Computed values

| formula | system | functional | remark | F 1s BE (vs. E_vac of the adsorbate-free surface, one-point calibration to experiment) [eV] |
|---|---|---|---|---|
| hydroxylated monoclinic HfO2(-111), with 2.3 terminal OH and 2.3 bridging OH per nm² | F atom (bonded to Hf of the surface) of reacted SF4 (split into F3S (on O) and F (on Hf)), coverage 0.76 per nm² | HSE06 ΔSCF on r2SCAN+rVV10 geometries | its lab check passed, but had no case like this; other products may be lower | 688.74 |